Calculated properties

r2SCAN meta-GGA predicts that the (001) surface of CaZnSn (space group Pnma) (7.9 Å film) has an electron work function of 2.53 eV.
r2SCAN meta-GGA gives the (110) surface of MnRhCoZn (space group F-43m) (4.1 Å film) a density of electronic states g(E) within roughly 0.2 eV on either side of the Fermi level of 0.534 states/eV per atom, a degree of spin polarisation around EF of -38.79 % and a largest single-site spin moment (m_max) of 4.249 μB.
DFT (PBEsol) predicts that the N_{O} defect (6-fold site) in tetragonal Ba2Lu2O5 (space group P4/mmm) (substitution level 1/20) has a net spin magnetic moment per cell of 0.921 μB and a largest single-site spin moment (m_max) of 0.303 μB.
r2SCAN meta-GGA gives a neutral Sr-on-Cd antisite in Sr2CdO3 (space group Imm2) (30-atom cell, from the pure elements) a formation energy E_f of -3.53 eV.
MS1 predicts that the (110) surface plane of cubic RbK2P (space group Fm-3m) (film thickness 11.2 Å) (remark: doubtful: it includes the strain energy of another functional's geometry) has a surface energy γ of 0.27 J/m².
HSE06 hybrid DFT gives the neutral V_{Se} defect (4-fold site) in monoclinic Tl2Cu2HfSe4 (space group C2/m) (cell size N_atoms = 27) a calculated max. energy gap near EF of 1.132 eV and a calculated electronic gap between occupied and empty levels of 1.132 eV.
DFT (PBEsol) predicts that a film with its surfaces parallel to the (001) planes of Ba2PdGa2 (thickness: approx. 11 Å, indexing: ordered cell, substitution: Cd for outermost Ga) has an average nearest-neighbor distance of 2.939 Å, a vertical height h between the lowest and highest atoms of 8.146 Å and a first-neighbor distance from a substitutional site to the film's host atoms of 2.929 Å.
vdW-DF3-opt1 predicts that substitutional B on the Zn site in wurtzite-stannite CZSiS (sublattice concentration 1/4) has a calculated max. energy gap near EF of 0.910 eV and a calculated electronic gap between occupied and empty levels of 0.000 eV. As measured, undoped Cu2ZnSiS4 (orthorhombic, wurtzite-derived, Pmn21) has a band gap of 2.94 eV.
DFT-LDA gives cubic In3Te4 (space group P-43m) a density of electronic states g(E) within roughly 0.4 eV on either side of the Fermi level of 0.447 states/eV per atom.
r2SCAN meta-GGA gives the (10-10) surface of BaPd2Ga (space group R-3m) (7.6 Å film) a surface energy γ of 1.03 J/m².
DFT (PBEsol) gives the (100) surface of Sc2S2Se (space group Immm) (11.1 Å film) a calculated bandgap energy of 1.05 eV.
HSE06 hybrid DFT gives the (010) surface plane of monoclinic Pt5Cu7 (space group C2/m) (film thickness 4.0 Å) (remark: doubtful: it includes the strain energy of another functional's geometry) a surface energy γ of 1.63 J/m².